First-principles data

Q: What does HSE06 hybrid DFT give for TaHf2TlO8 (P1)?
A: The calculated energy band gap is 4.2 eV.

Task: estimate the r2SCAN meta-GGA result for a (011)-oriented surface of PbCl2-type BaCl2.
Answer: VBM depth below vacuum 7.3 eV

Q: What does r2SCAN meta-GGA give for CrNiRh (Imm2)?
A: The V/N is 12 A^3/atom.

Task: estimate the HSE06 hybrid DFT result for AgLuTe2 (P-421m).
Answer: calculated minimum direct energy gap 1.46 eV

Q: What does HSE06 hybrid DFT give for Li2Si2O5 (C2221)?
A: The calculated minimum direct energy gap is 7.35 eV.

Task: estimate the r2SCAN meta-GGA result for IrOF3 (Cc).
Answer: maximum spin polarization of the current over all directions 0.0 %, max. AM spin splitting 0.00 eV, average altermagnetic spin splitting 0.000 eV and energy gain of the most stable altermagnetic configuration over the lowest non-altermagnetic one -0.7 meV per magnetic atom

Q: What does B3LYP give for B1 RbF?
A: The enthalpy of formation is -2.9 eV/atom.
As measured, RbF (Fm-3m) has a formation enthalpy of -557.7 kJ/mol (B1, 298.15 K).

Q: What does r2SCAN+rVV10 give for U2PbO4Cl4 (C2/m)?
A: The maximum on-site magnetic moment is 0.87 Bohr magnetons, the net magnetization is 0.00 T and the FM stabilisation energy against the most favourable competing order is -13 meV per magnetic atom.

Task: estimate the GGA-PBE result for PtOs2ReTi4 (I4/mmm).
Answer: V/N 15 A^3/atom

Q: What does HSE06 hybrid DFT give for CrBaSi2O6 (I4/mmm)?
A: The calculated minimum direct energy gap is 4.18 eV.

Task: estimate the r2SCAN+U result for V5Cs2O13 (C2) (remark: the magnetic order is undecided).
Answer: total magnetic moment per atom 0.1 Bohr magnetons per atom

Task: estimate the r2SCAN meta-GGA result for Ca3Si2B12 (Cmmm).
Answer: shear modulus 86 GPa and Young's modulus 213 GPa